Calculated properties

Crystal, System, Theory, Result
gaseous WSF2⁻, "doublet, anion of: difluorosulfidotungsten", ωB97X-D3(BJ), W–S separation 2.139 Å; tungsten–fluorine distance (centre to ligand) 1.905 Å; angle between two W–F bonds 108 °; F–W–S angle 126 °
gaseous WS⁺, "quartet, cation of: tungsten monosulfide", ωB97X-D3(BJ), W–S separation 2.035 Å